| Compound | Space group | Case | Method | Remark | Result |
|---|---|---|---|---|---|
| Y₄Sn₃ | I4̄3d | neutral Sn_Y center, supercell of 28 atoms, under yttrium-rich conditions | PET-OMat-S (machine-learned potential) | - | formation energy 3.55 eV |
| HfS2 | - | sheet | WC | - | electron affinity χ 5.15 eV |
| TaRuRhGa(100) surface | I4̄m2 | 8.2 Å thick | AM05 | doubtful: it includes the strain energy of another functional's geometry | surface energy σ 2.72 J/m² |
| VCr3 | P4/mmm | neutral Cr-on-V antisite, 32-atom cell, Cr-rich | PET-OMat-S (machine-learned potential) | - | formation energy -0.06 eV |
| Y₄GaAu₃ | Cm | - | r²SCAN | - | electronic density of states near the Fermi level (within about 0.4 eV) 0.661 states/eV per atom; Voigt–Reuss–Hill shear modulus 29.77 GPa; polycrystalline Young's modulus (Hill) 79.70 GPa; highest zone-center phonon frequency of the computed cell 178.2 cm⁻¹; Poisson's ratio from the Hill-averaged bulk and shear moduli 0.339; polycrystalline longitudinal sound velocity 3.711 km/s |
| HfZr₂CN₂ | I4/mmm | - | GGA-PBEsol | - | ΔEf -1.65 eV per atom |
| AgAuAl₂STe₃ | P1 | - | HSE12 | - | computed VBM–CBM gap 1.89 eV |
| Ti₄AlN₃ | P6₃/mmc | S_N center (site 2 of 2), 16.7% S doping | r²SCAN | - | unit-cell parameter a 3.021 Å; unit cell dimension c 24.19 Å; mean distance between the dopant and its 6 nearest neighbours 2.460 Å; relative change in volume per atom 6.191 % |